## a-InGaZnO (In:Ga:Zn = 1:2:1), O atom (bonded to 1 In, 2 Ga and 1 Zn; 3.68 Å from the defect) at interstitial H (charge -1; as H on metal; nearest metals Ga at 1.5 Å, Ga at 2.6 Å, Ga at 2.8 Å, Ga at 3.4 Å and Zn at 3.4 Å)
DFT (r2SCAN) results
remark: not checked against measurements; a learned potential made the glass; usually not the lowest form at this charge; includes a lasting rearrangement of the glass; without the cell's charged background, about 0.2 eV higher per unit of positive charge; with the core hole its sign may differ
initial-state chemical shift of the O 1s binding energy from its mean in the defect-free film: -0.49 eV
initial-state chemical shift of the O 1s XPS binding energy from the same atom's defect-free value: -0.09 eV

## amorphous In-Ga mixed oxide with a molar In-to-Ga ratio of 1:2, O atom (bonded to 2 In and 1 Ga; 3.02 Å from the defect) at an O vacancy holding one H (charge -1; as H on metal; the missing O was bonded to 3 Ga; nearest metals Ga at 2.0 Å, Ga at 2.0 Å, Ga at 2.6 Å, In at 3.2 Å and Ga at 3.3 Å)
DFT (r2SCAN) results
remark: not checked against measurements; a learned potential made the glass; metals trap two of the electrons, and in HSE06 such forms are almost never as stable as charge +1; without the cell's charged background, about 0.2 eV higher per unit of positive charge; with the core hole its sign may differ
initial-state chemical shift of the O 1s binding energy from its mean in the defect-free film: -0.60 eV
initial-state chemical shift of the O 1s XPS binding energy from the same atom's defect-free value: -0.02 eV

## a-InGaZnO (In:Ga:Zn = 3:1:1), O atom (neighbours Zn at 2.07 Å (which has 4 O), In at 2.10 Å (5 O), In at 2.27 Å (4 O), In at 2.29 Å (6 O); 1.7 Å from the defect) at an O vacancy (charge +2; the missing O was bonded to 2 In and 2 Zn; nearest metals In at 2.0 Å, In at 2.2 Å, Zn at 2.6 Å, Zn at 2.9 Å and Zn at 3.1 Å)
DFT (r2SCAN) results
remark: not checked against measurements; a learned potential made the glass; includes a lasting rearrangement of the glass; without the cell's charged background, about 0.2 eV higher per unit of positive charge; with the core hole its sign may differ
initial-state chemical shift of the O 1s binding energy from its mean in the defect-free film: 0.92 eV
initial-state chemical shift of the O 1s XPS binding energy from the same atom's defect-free value: 0.78 eV

## amorphous In-Ga-Zn oxide (In:Ga:Zn = 1:3:6), O atom (bonded to 1 In, 1 Ga and 1 Zn; 3.35 Å from the defect) at an O vacancy holding two H (charge +2; as one H on metal and a hydroxyl; the missing O was bonded to 3 In and 1 Zn; nearest metals In at 2.2 Å, In at 2.4 Å, Zn at 2.5 Å, In at 3.1 Å and In at 3.2 Å)
DFT (r2SCAN) results
remark: not checked against measurements; a learned potential made the glass; without the cell's charged background, about 0.2 eV higher per unit of positive charge; with the core hole its sign may differ
initial-state chemical shift of the O 1s binding energy from its mean in the defect-free film: 0.18 eV
initial-state chemical shift of the O 1s XPS binding energy from the same atom's defect-free value: -0.06 eV